Calculated properties

Q: What does HSE06 give for a Si atom (bonded to 2 O at 1.62 Å, 1 N at 1.70 Å and 1 Si at 2.39 Å; bonded to the added N; 0.9 Å into the Si from the interface) at a regular Si-Si bond with added NH (charge 0; 1.4 Å into the Si from the interface) in a stack of SiO2 on Si(001) (model 2) (remark: one small model of the interface)?
A: The ground-state IAO charge of Si is 1.38 e.

Q: What does r2SCAN molecular dynamics give for a primary knock-on oxygen atom in silica (alpha-quartz phase, 2 bonds to silicon, simulation cell of 180 atoms at 0 K, initial velocity roughly 3° from [000-1] and 45° from head-on to a bonded neighbour, Si atom 1.1 Å forward along that line and 1.2 Å off it, one run with recoil energy 20.6 eV)?
A: The ΔE_pot at 28.74 fs (relative to the pristine crystal) is 14.09 eV, the ΔE_pot at 43.43 fs (relative to the pristine crystal) is 15.76 eV, the ΔE_pot at 61.92 fs (relative to the pristine crystal) is 16.54 eV, the ΔE_pot at 95.67 fs (relative to the pristine crystal) is 13.96 eV, the ΔE_pot at 140.51 fs (relative to the pristine crystal) is 14.35 eV and the ΔE_pot at 207.79 fs (relative to the pristine crystal) is 13.23 eV.

Task: estimate the r2SCAN-D4//ωB97X-D3(BJ) result for gaseous Ni(acac)⁻ (triplet, anion of: (acetylacetonato)nickel) (remark: the singlet is spin-contaminated, so the true gap is probably about twice this).
Answer: ΔE_elec(singlet − triplet) 0.26 eV

Q: What does ωB97X-D3(BJ) give for the product complex of the gas-phase reaction Hf(CH3O)(MeCp)2(CH3) + SiH3OH → Hf(OSiH3)(MeCp)2(CH3) + CH3OH (singlet; second reactant: a molecular model of a lone silanol, in its smallest model; surface modeled: silica)?
A: The scissile Hf–O bond distance is 3.95 Å, the Mayer bond order (MBO) of the Hf–O bond cleaved during the reaction is 0.04, the scissile H–O bond distance is 1.85 Å, the Mayer bond order (MBO) of the H–O bond cleaved during the reaction is 0.05, the Hf–O distance (bond formed in the reaction) is 2.01 Å and the Hf-O MBO (bond formed on reaction) is 0.77.

Q: What does DD-PBE0 on HSE06 geometries give for a Cu substitutional on Si in zinc-blende Si0.5Ge0.5 (an ordered alloy, charge 0, spin 1/2, about Cs symmetry, nucleus: Cu with 4 Ge at 2.33 to 2.39 Å, part of the defect, 2.39 Å from the atom with the most spin) (remark: not the lowest state that a search found; not HSE06's ground state; probably depends on the cell's size; a mean over unlike nuclei or directions; sensitive to the k-mesh)?
A: The integrated spin magnetization in the atom's Voronoi volume is 0.148 electrons.

Q: What does scalar-relativistic r2SCAN give for a pair of neutral Al and Co atoms in vacuum (lowest-energy state found, ratio of the interatomic potential to the unscreened nuclear repulsion) (remark: not checked against measurements; r2SCAN's free Co atom has a configuration that isn't the lowest in CCSD(T))?
A: The ratio of the interatomic potential to the unscreened nuclear Coulomb repulsion at 1.4 Å is 0.00203, the ratio of the interatomic potential to the unscreened nuclear Coulomb repulsion at 1.5 Å is 0.00116, the ratio of the interatomic potential to the unscreened nuclear Coulomb repulsion at 1.6 Å is 0.000526, the ratio of the interatomic potential to the unscreened nuclear Coulomb repulsion at 1.8 Å is -0.000263 and the ratio of the interatomic potential to the unscreened nuclear Coulomb repulsion at 2 Å is -0.000646.

Q: What does r2SCAN on r2SCAN+rVV10 geometries give for a surface Ru atom (bonded to H, 6 Al and 4 Ru; 0.1 Å above the adsorbate-free surface's top heavy atom) beside reacted MeSH (split into CH3S (on Ru) and H (on Ru)) on bare RuAl(110) (coverage 1.00 per nm²) (remark: other products may be lower)?
A: The ground-state Bader charge of Ru is -1.67 e and the q_Bader(Ru) with the core hole (hole charge included) is -1.52 e.

Task: estimate the PBEsol ΔSCF on r2SCAN+rVV10 geometries result for a surface Si atom (bonded to 4 Si; 2.4 Å below the surface's top heavy atom; one of 9 alike) of Si(111):F with a single F on every topmost Si atom (remark: an idealized termination).
Answer: Si 2p3/2 photoelectron peak position on a vacuum-referenced binding-energy scale calibrated with one experimental line 105.79 eV and Si 2p3/2 binding energy shift relative to the substrate peak -0.27 eV

Task: estimate the rev-vdW-DF2 on r2SCAN+rVV10 geometries result for one Xe atom on free-standing monolayer h-BN with a four-atom hole (one N and its three neighbours) whose 6 rim atoms are replaced by O (remark: r2SCAN+rVV10 missed its lab check on the few such cases measured; partly strain, at r2SCAN+rVV10's lattice constant).
Answer: ΔETS for permeation (vs. free gas) 3.06 eV and ΔE‡ for passage through the sheet from the physisorption well 3.23 eV

Q: What does ωB97M-V//r2SCAN+rVV10 give for dicobalt hexacarbonyl tert-butylacetylene adsorbed on bare MgO(100) (adsorbed without dissociation, 0.71/nm²) (remark: not checked against measurements)?
A: The binding energy to the surface (negative if bound) is -1.03 eV.

Task: estimate the r2SCAN-D4//ωB97X-D3(BJ) result for the gas-phase dissociative electron attachment e⁻ + MePO3H2 → CH3PO2OH + H⁻ (parent molecule: methylphosphonic acid) (remark: not checked against measurements).
Answer: 0 K thermochemical limit for the reaction 3.74 eV

Q: What does r²SCAN give for an O atom (bonded to 1 In, 1 Ga and 1 Zn; 3.24 Å from the defect) at interstitial H (charge -1; as a hydroxyl; nearest metals Zn at 2.4 Å, In at 2.7 Å, In at 2.8 Å, Zn at 2.9 Å and In at 2.9 Å) in low-density amorphous InGaZnO4 (4.75 g/cm³) (remark: such values missed their lab check; a learned potential made the glass; metals trap two of the electrons, and in HSE06 such forms are almost never as stable as charge +1; includes a lasting rearrangement of the glass)?
A: The ¹⁷O QCC (C_Q) is 3.86 MHz and the ηQ is 0.17.

Task: estimate the CCSD(T)//ωB97X-D3(BJ) result for the gas-phase electron-impact dissociative ionization MoO2F + e⁻ → O⁺ + MoOF + 2e⁻ (remark: not checked against measurements; a large triples correction).
Answer: 0 K thermochemical limit for the reaction 19.83 eV

Q: What does r2SCAN+rVV10 give for Cr-doped wurtzite AlN with Cr on 8.33% of cation sites (fully relaxed Al44Cr4N48 supercell, one special quasi-random structure)?
A: The density (ρ) is 3.414 g cm⁻³.

Task: estimate the CCSD(T)//ωB97X-D3(BJ) result for the gas-phase dissociative electron attachment e⁻ + C2HF5 → CHF2CF2 + F⁻ (parent molecule: pentafluoroethane) (remark: not checked against measurements).
Answer: 0 K thermochemical limit for the reaction 2.06 eV

Task: estimate the RPBE result for one W atom adsorbed on the Cu(111) slab with an applied equibiaxial tensile strain of 3% (remark: not checked against measurements).
Answer: Ea for hopping along the fast-diffusion direction 0.020 eV